At the AM05 level, SrMg6AlIn (#99) (remark: doubtful: it includes the strain energy of another functional's geometry) shows an energy of mixing from SrMg6Al2 and SrMg6In2 in the P4/mmm structure of -0.612 meV/atom.